Formula; Space group; Method; Remark; Mixing energy relative to LaIr2 and LaCo2 in the Fd-3m structure [meV/atom]
La2CoIr3; R-3m; rMS-RPBEl; doubtful: it includes the strain energy of another functional's geometry; -13.14
La2Co3Ir intermetallic; R-3m; r2SCAN meta-GGA; doubtful: the cells may be in different spin or electronic states, so their differences needn't come from the stated change; 50.52